DFT results

| crystal | space group | case | theory | result |
|---|---|---|---|---|
| Zr3Ge2O10 | I4_1/a, #88 | - | r²SCAN | bulk elastic modulus 222 GPa |
| Ta2Zn2Sr4O11 | Cm, #8 | - | r²SCAN | rigidity modulus 47 GPa; modulus of elasticity in tension 125 GPa |
| Fe5Al8 | I-43m | (110) surface | r²SCAN | surface energy γ 1.50 J m⁻² |
| BaSrIrTaO6 | F-43m | - | r²SCAN | total magnetic moment per atom 0.00 μB/atom |